Calculated properties

Ge4SeS3 (space group P-1), C on Ge's site, an ordered alloy, on the 2i site with 2 S + 1 Se neighbours at a mean 2.47 Å by r2SCAN+rVV10 -> r_min(C–S), charge state q = -1 1.71 angstrom, displacement of C from the lattice site in charge state -1 1.49 angstrom, r_min(C–S), charge state q = -2 1.72 angstrom, displacement of C from the lattice site in charge state -2 1.37 angstrom
Zn4SeS3 (space group P-43m, #215), carbon-on-zinc substitution (C_Zn), an ordered alloy by DFT (r2SCAN) -> r_min(C–S), charge state q = +1 1.78 angstrom, displacement of C from the lattice site in charge state +1 0.65 angstrom, r_min(C–S), charge state q = 0 1.55 angstrom, displacement of C from the lattice site in charge state 0 2.45 angstrom, r_min(C–S), charge state q = -1 1.59 angstrom, displacement of C from the lattice site in charge state -1 2.66 angstrom